Simulation summary

HSE06 hybrid DFT gives Sn₃Au₂Ni₂ [Amm2, no. 38] a V/N of 18.9 Å³/atom.

DFT (PBEsol) predicts that Cu₃CeB₂ [P6/mmm, no. 191] has a calculated band gap of 0.00 eV.

DFT (PBEsol) predicts that PdCo₂Fe₂Ni₂ [Pm, no. 6] (Pm site ordering, fraction of unlike pairs = 42%) has a D_calc of 9.467 g/cm³, an average nearest-neighbor distance of 2.471 angstrom, a length of lattice vector a of 4.364 angstrom, a length of lattice vector b of 2.545 angstrom, a cell length c of 14.41 angstrom and an angle between the a and c axes of the conventional cell of 96.33 °.

DFT (PBEsol) gives Cd2Zn3STe4 [R3m] (+4.5% shear strain between [1-100] and [11-20]) an elastic strain energy of 3.400 meV per atom and a σ_shear of 0.835 GPa.

SCAN+rVV10 gives Ru₂PbS₆ [P3̄1m, no. 162] (at 2 GPa) a V/N of 18.2 Å³/atom.

r²SCAN+D3(BJ) gives C4H9PO4S [Pc] (+3% uniaxial strain along [001]) a harmonic average of the effective mass of holes over crystal directions of 1.875 m_0, an elastic strain energy of 0.375 meV per atom and a uniaxial normal stress (compression negative) of 0.380 GPa.

DFT (PBEsol) predicts that HgPt₂Ca₂ [Immm, no. 71] has an E_f of -0.80 eV atom⁻¹.

DFT-LDA gives C₁₀H₂₄Cu₂N₄O₈ [P1̄, no. 2] (at 8 GPa) (remark: not the ground state) a calculated E_g^dir of 0.304 eV.

r²SCAN+rVV10 gives Al₃B₅N₆Sb₂ [Pm, no. 6] a length of lattice vector a of 5.022 angstrom, a length of lattice vector b of 6.200 angstrom, a cell length c of 6.755 angstrom, a D_calc of 3.652 g/cm³, an average nearest-neighbor distance of 1.579 angstrom and an angle between the a and c axes of the conventional cell of 90.98 °.

BLYP gives Cr2NbVO8 [Pmmm] an E_f of -2.33 eV atom⁻¹.

r2SCAN meta-GGA gives Cu₄Pt₅Mo [P4/mmm, no. 123] a calculated band gap of 0.00 eV.

DFT (PBEsol) predicts that CdCa₂Te₃ [Immm, no. 71] (constrained to the Ca₂MgTe₃ lattice) has an average nearest-neighbor distance of 3.045 angstrom and a Cd-site bond length averaged over the 6 nearest neighbours of 3.038 angstrom.